DFT results

According to r²SCAN+rVV10, a near-interface O dangling bond back-bonded to two Hf for amorphous HfO2 on monolayer WS2 (1.5 Å into the amorphous HfO2 from interface 2, total charge 0, reaction: O-H → bare O + H on a nearby anion) (remark: one path at one site in one model; only H's modes are counted; not checked against measurements) has a ZPE correction to the forward barrier (H) of -0.146 eV, a ΔZPE of the forward barrier for D of -0.104 eV, a ΔZPE‡_rev (H) of -0.145 eV, a ZPVE correction to the reverse reaction barrier with D of -0.103 eV, a ΔE_ZPE (reaction, H) of -0.001 eV and a change in reaction energy due to zero-point energy, deuterated of -0.001 eV. According to r²SCAN, a threefold-coordinated Si with two C and one N neighbours and an unpaired dangling bond, near the nitrided SiO2/4H-SiC(11-20) interface (0.6 Å into the 4H-SiC from interface 1, total charge 0, reaction: Si• + H2O → Si-OH + H) (remark: one path at one site in one model; the bonds that change differ from those named; the reactants have a lower arrangement; only H's modes are counted; not checked against measurements) has a ZPE correction to the forward barrier (H) of -0.239 eV, a ΔZPE of the forward barrier for D of -0.169 eV, a ΔZPE‡_rev (H) of 0.001 eV, a ZPVE correction to the reverse reaction barrier with D of 0.001 eV, a ΔE_ZPE (reaction, H) of -0.241 eV and a change in reaction energy due to zero-point energy, deuterated of -0.170 eV.